Calculated properties

We ran DFT-PBE on the ordered In₀.₅Al₀.₅N(11-20) surface [P3m1] (5.0 Å film) and found that its conduction band minimum below the vacuum level is 4.36 eV. We ran revPBE on the (100) surface of SiHfO4 [P4/nbm] (10.1 Å film) and found that its conduction band minimum below the vacuum level is 3.24 eV. In experiments on HfO2 (phase not stated), the electron affinity is 2.7 eV. When the HfO₂(100) surface [P4₂/nmc] (7.2 Å film) is calculated with DFT-PBE, the conduction band minimum below the vacuum level is 2.09 eV. When the neutral tellurium vacancy (V_Te) (site 2 of 6) in a sheet of BiScSb₂Te₆ (20-atom cell) is calculated with DFT-PBEsol (remark: doubtful), the conduction band minimum below the vacuum level is 4.68 eV. We ran DFT-PBEsol on a 2D sheet of BiCl₃ and found that its conduction band minimum below the vacuum level is 4.32 eV. When the (110) surface of thortveitite-type Cd2As2O7 [C2/m] (16.4 Å film) is calculated with r2SCAN+rVV10, the conduction band minimum below the vacuum level is 5.14 eV. We ran DFT-r2SCAN on the Si₂CGe(11-20) surface [R3m] (3.4 Å film) and found that its conduction band minimum below the vacuum level is 4.21 eV. When the (010) surface of thenardite (Na₂SO₄) [Fddd] (12.2 Å film) is calculated with DFT-PBEsol, the conduction band minimum below the vacuum level is 1.98 eV. When the (110) surface of tetragonal SiS2 [I-42d] (7.8 Å film) is calculated with DFT-PBE, the conduction band minimum below the vacuum level is 4.39 eV. We ran HSE06@PBE on a 2D sheet of In₆TeSe₃S₂ (remark: doubtful) and found that its conduction band minimum below the vacuum level is 4.15 eV. We ran DFT-r2SCAN on the TiWO₄(100) surface [Imm2] (6.0 Å film) and found that its conduction band minimum below the vacuum level is 3.88 eV. When the (11-20) surface of In2AsSb [P3m1] (4.5 Å film) is calculated with DFT-PBE, the conduction band minimum below the vacuum level is 3.55 eV. When the beta-AlGaO₃(100) surface [C2/m] (11.9 Å film) is calculated with DFT-PBEsol, the conduction band minimum below the vacuum level is 4.15 eV. When the (010) surface of HfZrO4 [Pmmn] (5.4 Å film) is calculated with DFT-PBE, the conduction band minimum below the vacuum level is 2.25 eV. We ran DFT (LDA) on the ordered Sn₀.₅Ge₀.₅O₂(110) surface [I4₁md] (9.2 Å film) and found that its conduction band minimum below the vacuum level is 6.66 eV. We ran DFT-PBEsol on the LiSbTe₂(11-20) surface [P-3m1] (4.3 Å film) and found that its conduction band minimum below the vacuum level is 3.67 eV. As measured, AlN (P63mc) has an electron affinity of 1.9 eV. We ran DFT-PBEsol on the w-AlN(10-10) surface (13.5 Å film) and found that its conduction band minimum below the vacuum level is 2.98 eV. When the (11-20) surface of Zn3SSe2 [P3m1] (8.0 Å film) is calculated with DFT-PBE, the conduction band minimum below the vacuum level is 3.83 eV. We ran HSE06@PBE on the SnGeSi₄(11-20) surface [P3m1] (4.0 Å film, hydrogen-capped) and found that its conduction band minimum below the vacuum level is 2.72 eV. When the WTaN₂(11-20) surface [P3m1] (6.1 Å film) is calculated with DFT-r2SCAN, the conduction band minimum below the vacuum level is 3.79 eV. When the HfGeO₄(100) surface [Cmmm] (6.6 Å film) is calculated with HSE06@PBE, the conduction band minimum below the vacuum level is 6.23 eV. We ran DFT-HSE06 on the GaIn₂AsSb₂(11-20) surface [P3m1] (6.7 Å film) and found that its conduction band minimum below the vacuum level is 4.25 eV. We ran DFT-r2SCAN on the (11-20) surface of PdHfO3 [R-3] (5.5 Å film) (remark: doubtful: the cells may differ in a second way, such as a distortion that only some of them made, so their differences needn't come from the stated change) and found that its conduction band minimum below the vacuum level is 4.81 eV. In the lab, SnO2 (P42/mnm) shows an electron affinity of 4.8 eV. When the (100) surface of cassiterite (SnO₂) (12.0 Å film) is calculated with PBE+D3(BJ), the conduction band minimum below the vacuum level is 6.65 eV.